First-principles data

ZrCuGaGe [No. 129], zinc substitutional on copper, 1/8 substitution by SOGGA => substitution energy E_sub -0.01 eV